First-principles data

Q: What does r2SCAN+rVV10 give for the Li-Ti-Zn-Bi compound Li2Ti3ZnBi3 (P6_3/mcm, hexagonal)?
A: The net magnetic moment μ is 0.00 μ_B/atom.

Task: estimate the r2SCAN+D4 result for Bi2PoS4Ti2 (P-6m2, hexagonal).
Answer: net magnetic moment μ 0.00 μ_B/atom

Q: What does r2SCAN give for Rb2NiF6 (Fm-3m)?
A: The net magnetic moment μ is 0.00 μ_B/atom.

Q: What does r2SCAN give for Cr2NiS2Se2 (Imma, orthorhombic)?
A: The net magnetic moment μ is 0.57 μ_B/atom.

Task: estimate the r2SCAN+rVV10 result for the Ni-In-Ga compound Ni3In2Ga (P6/mmm, hexagonal).
Answer: net magnetic moment μ 0.00 μ_B/atom

Task: estimate the r2SCAN result for CFLa2 (P-3m1, trigonal).
Answer: net magnetic moment μ 0.00 μ_B/atom

Q: What does r2SCAN+rVV10 give for CaSi2H4I2 (C2/m)?
A: The net magnetic moment μ is 0.00 μ_B/atom.

Task: estimate the r2SCAN result for the magnesium palladium gallium boride MgPd6GaB (F-43m, cubic).
Answer: net magnetic moment μ 0.00 μ_B/atom

Task: estimate the r2SCAN result for the scandium titanium beryllium silicide ScTi3Be2Si4 (Cm, monoclinic).
Answer: net magnetic moment μ 0.00 μ_B/atom

Task: estimate the r2SCAN+rVV10 result for Br2Hf2N (P-3m1, trigonal).
Answer: net magnetic moment μ 0.00 μ_B/atom

Q: What does r2SCAN+rVV10 give for the thallium tantalum oxide TlTaO3 (Pm-3m, cubic)?
A: The net magnetic moment μ is 0.00 μ_B/atom.

Task: estimate the r2SCAN result for the Ra-Ba compound RaBa3 (Pm-3m, cubic).
Answer: net magnetic moment μ 0.00 μ_B/atom

Q: What does r2SCAN+rVV10 give for BaCdPSb (P4/nmm, tetragonal)?
A: The net magnetic moment μ is 0.00 μ_B/atom.

Q: What does r2SCAN give for the barium manganese germanide BaMnGe (P4/nmm, tetragonal)?
A: The net magnetic moment μ is 0.00 μ_B/atom.

Task: estimate the r2SCAN+rVV10 result for the calcium platinum phosphide CaPt3P (P4/nmm, tetragonal).
Answer: net magnetic moment μ 0.00 μ_B/atom

Task: estimate the PBEsol result for the lithium barium iridium hydride LiBaIrH6 (P3m1, trigonal).
Answer: net magnetic moment μ 0.00 μ_B/atom

Q: What does r2SCAN+rVV10 give for AlAsSe2Zn2 (Imm2, orthorhombic)?
A: The net magnetic moment μ is 0.00 μ_B/atom.

Q: What does r2SCAN+rVV10 give for Ba3HfS5 (P4/mmm)?
A: The net magnetic moment μ is 0.00 μ_B/atom.

Q: What does HSE06 give for CCa2F2N2 (P-3m1, trigonal)?
A: The net magnetic moment μ is 0.00 μ_B/atom.

Q: What does r2SCAN+rVV10 give for Li4Br3Cl (R-3m)?
A: The net magnetic moment μ is 0.00 μ_B/atom.

Q: What does r2SCAN give for LaC (I4/mmm)?
A: The net magnetic moment μ is 0.48 μ_B/atom.

Q: What does r2SCAN give for Br2F4NaSb (P4_2/m, tetragonal)?
A: The net magnetic moment μ is 0.00 μ_B/atom.

Q: What does r2SCAN give for the Sc-Tc-Pd compound Sc2TcPd (P4/mmm, tetragonal) (remark: the magnetic order is undecided)?
A: The net magnetic moment μ is 0.03 μ_B/atom.

Q: What does r2SCAN+rVV10 give for the palladium tin sulfide PdSnS (P2_13, cubic)?
A: The net magnetic moment μ is 0.00 μ_B/atom.

Task: estimate the r2SCAN+rVV10 result for NiPtP4 (P2/m).
Answer: net magnetic moment μ 0.00 μ_B/atom

Q: What does r2SCAN+rVV10 give for F4K2OTe (Cmcm, orthorhombic)?
A: The net magnetic moment μ is 0.00 μ_B/atom.

Q: What does r2SCAN give for the cesium sodium silver phosphide CsNa2Ag3P2 (R-3m, rhombohedral)?
A: The net magnetic moment μ is 0.00 μ_B/atom.

Task: estimate the r2SCAN result for the erbium niobium carbide ErNb4C5 (P6_3/mmc, hexagonal) (remark: 4f moments left out).
Answer: net magnetic moment μ 0.00 μ_B/atom

Q: What does r2SCAN give for LiMgNiSb (F-43m)?
A: The net magnetic moment μ is 0.00 μ_B/atom.

Q: What does r2SCAN+rVV10 give for Na4Ti2Se3S3 (P1)?
A: The net magnetic moment μ is 0.00 μ_B/atom.

Q: What does r2SCAN give for Zr4OsCu (I422)?
A: The net magnetic moment μ is 0.00 μ_B/atom.

Task: estimate the r2SCAN result for K2Mo4O13 (P6).
Answer: net magnetic moment μ 0.00 μ_B/atom